First-principles data

Calculations on the (P(In) + P(In)) complex in zinc-blende InP (F-43m) (charge +1, spin 1/2, about C1 symmetry, nucleus: P with 3 P at 2.24 to 2.27 Å, part of the defect, 5.02 Å from the atom with the most spin) with DD-PBE0 on HSE06 geometries (remark: this charge is never the stable one; the isotropic part lacks core polarization) yield an isotropic ³¹P hyperfine coupling a of -6.56 MHz and an axial ³¹P hyperfine coupling b (A∥ = a + 2b) of 1.52 MHz.
With PBEsol on HSE06 geometries, we obtain for N on P's site next to a vacancy of Ga in zinc-blende GaP (F-43m) (charge -1, spin 1, about C3v symmetry, nucleus: P with 4 Ga at 2.36 to 2.37 Å, 3.92 Å from the atom with the most spin, mean of 3 alike) (remark: the isotropic part lacks core polarization; in a test radical the isotropic part was over 25% off the all-electron value) an isotropic ³¹P hyperfine coupling a of 10.9 MHz and an axial ³¹P hyperfine coupling b (A∥ = a + 2b) of 6.82 MHz.